Q: What does LDA give for neutral interstitial N in Bi6Te5Se in P3m1 (supercell size: 36 atoms)?
A: The computed E_LUMO − E_HOMO is 0.000 eV.

Task: estimate the rVV10 result for a substitutional In impurity at the Sn site (site 2 of 2) in ordered Sn0.25Ge0.75 in P3m1 (12.5% In doping).
Answer: computed E_LUMO − E_HOMO 0.000 eV

Task: estimate the r²SCAN result for Li substituting for Hg (site 1 of 4) in CdHg3Te4 in Pmm2 (1 in 12).
Answer: computed E_LUMO − E_HOMO 0.000 eV

Task: estimate the PBE0 result for a substitutional Al impurity at the Cd site (next to 4 Se) in ordered CdSe0.75Te0.25 in Pmm2 (25% Al doping).
Answer: computed E_LUMO − E_HOMO 0.000 eV